First-principles data

[GGA-PBEsol] Co5Ni2Al5 (C2, No. 5): density of states within about 0.4 eV of the Fermi level = 0.944 states/eV per atom, spin polarisation near the Fermi level = -36.52 %, largest spin moment on one atom = 1.364 μB
[r²SCAN+D3(BJ)-ATM] PdAl2 (Fm-3m, No. 225): density of states within about 0.4 eV of the Fermi level = 0.376 states/eV per atom
[SCAN+rVV10] RuRh3Al4 (Pmmm, No. 47), neutral oxygen at an interstitial site, 32 atoms per supercell: density of states within about 0.4 eV of the Fermi level = 0.248 states/eV per atom
[GGA-PBEsol] LaRh6In5 (Cmmm, No. 65), neutral rhodium-site vacancy (14-fold site), 36 atoms per supercell: density of states within about 0.4 eV of the Fermi level = 0.415 states/eV per atom